{"compound": "monoclinic Ta3TiO8", "space_group": "P2/m", "method": "PBEsol", "mean nearest-neighbour (NN) distance of tantalum for a coordination number of 6 [Å]": 2.036}
{"compound": "Na2TaSbO6", "space_group": "P21/c", "method": "PBE", "mean nearest-neighbour (NN) distance of tantalum for a coordination number of 6 [Å]": 1.994, "mean nearest-neighbour (NN) distance of antimony for a coordination number of 6 [Å]": 1.999}
{"compound": "monoclinic Ta2ScYO8", "space_group": "P2", "method": "PBEsol", "mean nearest-neighbour (NN) distance of tantalum for a coordination number of 6 [Å]": 2.007}
{"compound": "monoclinic ordered CrTa0.5Nb0.5Se4", "space_group": "Pm", "method": "rev-vdW-DF2", "mean nearest-neighbour (NN) distance of tantalum for a coordination number of 6 [Å]": 2.584, "mean nearest-neighbour (NN) distance of niobium for a coordination number of 6 [Å]": 2.593}
{"compound": "Y2TaNbO8", "space_group": "P2", "method": "PBEsol", "mean nearest-neighbour (NN) distance of tantalum for a coordination number of 6 [Å]": 2.019, "mean nearest-neighbour (NN) distance of niobium for a coordination number of 6 [Å]": 2.022}
{"compound": "monoclinic MoTaO4", "space_group": "P21/c", "method": "PBE", "mean nearest-neighbour (NN) distance of tantalum for a coordination number of 6 [Å]": 2.035}
{"compound": "monoclinic ordered Ta0.75Nb0.25NO", "space_group": "Cm", "method": "PBEsol", "mean nearest-neighbour (NN) distance of tantalum for a coordination number of 6 [Å]": 2.056, "mean nearest-neighbour (NN) distance of niobium for a coordination number of 6 [Å]": 2.041}